Computed values

According to r2SCAN meta-GGA, lithium titanium silicate (P4/nmm, no. 129) has a mean surface energy of the equilibrium shape of 0.94 J/m², a share of the equilibrium shape on its main form of face of 61 %, a flatness of the equilibrium shape of 2.2, an elongation of the equilibrium shape of 1, a sphericity of the equilibrium shape of 0.84 and a formation energy of a 5 nm particle of -2.863 eV per atom.
According to r²SCAN+rVV10, TiCu4Te4 (P-43m, no. 215) (remark: with most of the surface rearranged) has a mean surface energy of the equilibrium shape of 0.50 J/m², a share of the equilibrium shape on its main form of face of 57 %, a flatness of the equilibrium shape of 1, an elongation of the equilibrium shape of 1, a sphericity of the equilibrium shape of 0.92 and a formation energy of a 5 nm particle of -0.219 eV per atom.